Computed values

* PtCu₃Zn₄ (Pmma), neutral interstitial carbon atom, 32-atom supercell, elemental reference states: MACE-MPA-0 (machine-learned potential) formation energy E_f 2.93 eV
* YTaN2O (Pmc21), (010) surface, 6.1 Å film: DFT-PBEsol VBM depth below vacuum 5.30 eV
* TaRhP (Pnma), (001) surface, 7.1 Å film: HISS DOS near EF (about ±0.2 eV) 0.376 states/eV per atom
* FePd5 (Cmmm), (010) surface, 5.7 Å film: DFT-r2SCAN (remark: doubtful: it includes the strain energy of another functional's geometry) specific surface energy 1.61 J m⁻²
* Zr₆Ru₅Pd (Immm), (001) slab, slab thickness = 6.9 Å: DFT-HSE06 computed electronic band gap 0.00 eV
* La₂BiSn₃O₆Br₃ (Cm): DFT-PBEsol electron effective mass m* 0.85 m₀
* chalcopyrite CuBSe₂, substitutional tungsten on the copper site, 1 out of 8: DFT-PBEsol net spin magnetic moment per cell 0.976 Bohr magnetons, largest on-site spin moment 0.448 Bohr magnetons
* TaCoNi (I4mm), (100) slab, slab thickness = 4.7 Å: PBEsol+SOC DOS near EF (about ±0.2 eV) 1.085 states/eV per atom, largest on-site spin moment 1.089 Bohr magnetons, maximum absolute m_orb over all atomic sites 0.102 Bohr magnetons
* Pt₃B (P6₃22): MVS DOS near EF (about ±0.4 eV) 0.353 states/eV per atom
* Rh₇Ga (Fm3̄m), substitutional tin on the gallium site, 1 out of 4: optB86b-vdW DOS near EF (about ±0.4 eV) 1.093 states/eV per atom
* BaCuCrAs2 (I-4m2), (100) surface, 6.1 Å film: PBEsol+DMFT computed electronic band gap 0.00 eV
* Hf₃Pt₂PdZnIn₂ (Amm2): DFT-PBEsol average volume per atom 18.0 Å³/atom
* Ti₃GeO₈ (P2), neutral titanium monovacancy (site 1 of 3), 24-atom supercell: DFT-HSE06 computed largest gap near EF 1.635 eV, computed gap between the highest occupied and lowest unoccupied levels 1.635 eV, net spin magnetic moment per cell 4 Bohr magnetons, largest on-site spin moment 0.799 Bohr magnetons
* Al₅Se₈ (F4̄3m): PET-OMat-S (machine-learned potential) average volume per atom 22.4 Å³/atom
* GeSi₅ (P2₁/m), (010) slab, 3.9 Å film with H-terminated surfaces: DFT-r2SCAN excess energy per unit surface area vs. the bulk and free H₂ molecules 0.162 J m⁻²
* A-lanthana, (101̄1) slab, slab thickness = 8.9 Å: DFT-HSE06 VBM depth below vacuum 2.95 eV
* Ba₂FeBiO₆ (Fm3̄m), (110) slab, slab thickness = 5.8 Å: DFT-r2SCAN (remark: not the ground state) mean nearest-neighbor separation 1.997 angstrom, extent of the slab's atomic coordinates along the surface normal 5.317 angstrom, shortest interatomic distance 1.651 angstrom
* Sc₄Bi₂O (I4/mmm): DFT-r2SCAN (remark: doubtful: it relaxed to a cell whose proportions differ from the given one's by over 8%) frequency of the lowest Γ-point optical mode (negative values denote imaginary frequencies) 63.24 cm-1
* Ti₃Zn₃N (Fd3̄m), substitutional cobalt on the zinc site (6-fold site), 1 out of 12: DFT-HSE06 DOS near EF (about ±0.4 eV) 0.521 states/eV per atom
* Ca3Pd2 (R-3), neutral Pd-on-Ca antisite (14-fold site), 30-atom cell: DFT-PBEsol DOS near EF (about ±0.4 eV) 0.432 states/eV per atom
* μ-phase Ta₇Ni₆, (101̄1) slab, slab thickness = 8.3 Å: DFT-r2SCAN DOS near EF (about ±0.2 eV) 1.019 states/eV per atom
* Sn₃Ge₄Se₂Te₅ (Cm): DFT-r2SCAN lattice parameter along the a axis 7.865 angstrom, unit cell dimension b 4.243 angstrom, c-axis lattice parameter 24.52 angstrom
* Nb3Al2 (P4/mbm): WC DOS near EF (about ±0.2 eV) 0.410 states/eV per atom
* Cd₄HgS₃Se₂ (R3m): DFT-PBEsol elastic tensor component C33 89.12 GPa, elastic tensor component C44 13.80 GPa, polycrystalline Poisson's ratio ν (Hill average) 0.371, longitudinal sound velocity vl (polycrystalline) 3.714 km/s, vt (polycrystal) 1.684 km/s, Debye temperature from elastic wave velocities 190.1 K